* trigonal Sc₂Ge₂Te₅ (P-3m1, #164), V(Sc)[0] center, 36 atoms/cell: rev-vdW-DF2 (remark: doubtful: the moment doesn't fit the electron count, so bands are partly filled on this k-mesh) computed width of the largest electronic gap close to E_F 0.567 eV, computed HOMO-LUMO gap 0.000 eV
* rhombohedral ScAl₃O₆ (scandium aluminum oxide) (R3, #146): HSE03 computed width of the largest electronic gap close to E_F 6.814 eV, computed HOMO-LUMO gap 6.814 eV
* trigonal CdZn₅S₆ (cadmium zinc sulfide) (P3m1, #156): HSE06@PBE computed width of the largest electronic gap close to E_F 2.728 eV, computed HOMO-LUMO gap 2.728 eV
* Hf₄ZrS₁₀ (hafnium zirconium sulfide), isolated sheet: HSE06 computed width of the largest electronic gap close to E_F 1.970 eV, computed HOMO-LUMO gap 1.970 eV